DFT results

Crystal  System  Functional  Remark  Quadrupole coupling C_Q of ¹⁷O [MHz]
amorphous InGaZnO4 of low density (4.75 g/cm³)  O atom (bonded to 2 In and 1 Zn; 3.89 Å from the defect) at an O vacancy holding one H (charge +1; as H on metal; the missing O was bonded to 2 In and 1 Ga; nearest metals Ga at 1.7 Å, In at 2.1 Å, Zn at 3.3 Å, In at 3.4 Å and In at 3.6 Å)  HSE06 on r2SCAN geometries  such values missed their lab check; a learned potential made the glass; includes a lasting rearrangement of the glass  5.64